formula; symmetry; case; functional; density of states within about 0.2 eV of the Fermi level [states/eV per atom]; mean Fermi velocity [10⁵ m/s]; Drude plasma energy (mean over directions) [eV]; resistivity times mean free path, ρλ (mean over directions) [10⁻¹⁶ Ω m²]; energy relative to the unstrained cell [meV/atom]; shear stress [GPa]
hcp Hf; P63/mmc; +3% shear strain between [0001] and [11-20]; GGA-PBEsol; 0.810; 3.788; 4.219; 13.44; 3.584; 1.654